Task: estimate the B3PW91 result for AlRhF₆ [R-3].
Answer: calculated smallest direct gap 4.528 eV

Q: What does HSE06 give for SrSbAsO₆ [P312]?
A: The calculated smallest direct gap is 5.200 eV.

Task: estimate the HSE06 result for SnPbSi2O8 [C2/m].
Answer: calculated smallest direct gap 2.759 eV

Task: estimate the PBE0 result for AlBP₂ [R3m].
Answer: calculated smallest direct gap 3.122 eV

Q: What does B3LYP give for Al₂NP [Pmc2₁] (uniaxially strained by -4.5% along [010], zero transverse strain)?
A: The calculated smallest direct gap is 2.381 eV.

Task: estimate the HSE06 result for ScNaS₂ [R-3m] (at the lattice parameters of ScInS₂).
Answer: calculated smallest direct gap 3.069 eV

Task: estimate the DD-r2SCANH result for Cs₄ClBr₃ [Pm-3m] (at the lattice parameters of Fr₄ClBr₃).
Answer: calculated smallest direct gap 7.528 eV

Task: estimate the DD-r2SCANH+SOC result for ZnGa₂SiN₄ [I-42m] (at the lattice parameters of ZnGa₂GeN₄).
Answer: calculated smallest direct gap 4.113 eV

Q: What does HSE06 give for AgCuAl₂S₄ [I-42m]?
A: The calculated smallest direct gap is 2.640 eV.

Task: estimate the PBEsol result for Ag₂Ga₂STe₃ [C2] (P = 1.5 GPa).
Answer: calculated smallest direct gap 0.487 eV

Task: estimate the HSE06 result for RbK₃Zn₂As₂H₂ [Pm] (uniaxially strained by -3.6% along [001]).
Answer: calculated smallest direct gap 2.600 eV

Q: What does GW (G0W0 from HSE06) give for Zn₅Se₃STe [Cm] (-1% (001) biaxial strain)?
A: The calculated smallest direct gap is 2.534 eV.